DFT results

With DFT (r2SCAN), we obtain for CuBaGe (P2$_{1}$3) a second-order elastic constant C$_{11}$ of 75.6 GPa, a second-order elastic constant C$_{12}$ of 39.6 GPa and a second-order elastic constant C$_{44}$ of 25.9 GPa. Calculations on Y3Au2Ga (P4/mmm) with DFT (r2SCAN) yield a 4d-projected electron count per Y site in the occupied bands of 2.1, a DOS-weighted average of E − E$_{F}$ over occupied Y 4d states of -2.54 eV, a 5d-projected electron count per Au site in the occupied bands of 9.6, a DOS-weighted average of E − E$_{F}$ over occupied Au 5d states of -5.07 eV, a 4s-projected electron count per Ga site in the occupied bands of 1.2 and a DOS-weighted average of E − E$_{F}$ over occupied Ga 4s states of -6.39 eV. Calculations on Cu$_{3}$AgF$_{6}$ (C2/m) with r2SCAN+U yield an energy above hull (E$_{hull}$) of 90 meV atom⁻¹ and a theoretical density of 5.52 g/cm^3. With DFT (r2SCAN), we obtain for Li3CuP3 (C2/m) a P–P nearest-neighbor distance of 2.15 angstrom, a Cu–P nearest-neighbor distance of 2.30 angstrom and a Li–P nearest-neighbor distance of 2.56 angstrom. Calculations on ZnPt$_{6}$Mg$_{5}$ (Cmmm) with DFT (r2SCAN) yield a volume-normalised absorption cross-section of a small spherical particle in water over 400–700 nm of 19 μm²/μm³ and a volume-normalised absorption cross-section of a small spherical particle in water over 700–1350 nm of 5.1 μm²/μm³. Calculations on HgAg$_{2}$SiS$_{4}$ (I$\bar{4}$2m) with hybrid DFT (HSE06) yield a calculated energy gap of 1.53 eV. Calculations on Tl3UI7 (P1) with r2SCAN+U yield a fully spin-polarised energy range at the top of the valence band of 0.01 eV and a spin splitting between the conduction band edges of 1.20 eV. With r2SCAN shifted to the HSE06 gap, we obtain for orthorhombic LaMnInS3 (Pnma) a refractive index n$_{a}$ at 589 nm of 3.08, a refractive index for 589 nm light polarised parallel to the b-axis of 3.19 and an index of refraction for c-polarized light (589 nm) of 3.37.